First-principles data

Crystal; Symmetry; Functional; Remark; Highest optical phonon frequency at Γ [1/cm]
trigonal ZnHgCdS3; P3m1, No. 156; PET-MAD-S 1.6 (machine-learned potential); without LO-TO splitting; 323